Simulation summary

* zinc-blende cadmium sulfide, ε = +2% along [111], all other strain components zero: Stillinger-Weber (force field) ΔE vs. the undeformed cell 3.740 meV atom⁻¹, σ<sub>uniaxial</sub> (tensile > 0) 2.387 GPa
* wurtzite ZnSe (P63mc): r2SCAN+D3(BJ) CBM effective mass 0.13 m₀ [measured: ZnSe (zincblende): electron mass = 0.17 m_e (density-of-states)]